DFT results

crystal & symmetry & functional & remark & mixing enthalpy with respect to P21/m Cu2HfS3 and P21/m Cu2HfSe3 [meV per atom] \\
\hline
Cu2HfSe2S & P2_1/m & optB88-vdW & doubtful: it includes the strain energy of another functional's geometry & -11.42 \\